{"compound": "Sr₂Ir₂O₇", "space_group": "Imma, No. 74", "method": "r2SCAN meta-GGA", "net spin moment (with spin-orbit coupling) [μB per formula unit]": 0.98}